First-principles data

compound, system, method, remark, result
reaction Mo(N(CH3)2)3(NH3)* → Mo(N(CH3)2)2(NH3)* + N(CH3)2* on Mo/N-terminated β-Mo2N(001), -, r²SCAN+rVV10//rev-vdW-DF2, the same calculation in rev-vdW-DF2 missed its lab check, activation energy (Ea) relative to the adsorbed reactant state 0.16 eV
Lu-doped wurtzite GaN with Lu on 4.17% of cation sites, "stress-free, one quasi-random Ga46Lu2N48 cell", HSE06, not checked against measurements, "static k value perpendicular to the c-axis at fixed strain 9.41; c-axis static dielectric constant, strain-clamped 10.52"